the gas-phase reaction Hf(CH3O)3Cp + Si(OH)3(Si(OH)3) → Hf(Si(OH)3)(CH3O)2Cp + Si(OH)3(OCH3) (second reactant: a molecular model of an oxygen vacancy, which is an Si-Si bond; surface modeled: silica) was studied in ωB97X-D3(BJ), where its Hf-Si bond length in the first product (bond formed by the reaction) equals 2.70 Å, its Mayer bond order between the newly bonded Hf and Si atoms in the first product equals 0.90, its Hirshfeld stockholder charge on the first product's hafnium atom equals 0.59 e, its length of the newly formed Si–O bond in the second product equals 1.63 Å, its Mayer bond order (MBO) of the newly formed Si–O bond in the second product equals 1.20 and its partial atomic charge of silicon in the second product (Hirshfeld method) equals 0.56 e.